Calculated properties

## RbK2PuI6 in R3
r2SCAN+rVV10 shifted to the HSE06 gap results
onset of direct absorption at 1 per μm: 4.10 eV
calculated onset above band gap: 1.11 eV
onset of direct absorption at 10 per μm: 5.39 eV
direct absorption at 589 nm: 0.00 per μm
efficiency of an ideal solar cell 0.5 μm thick by direct absorption: 0.5 %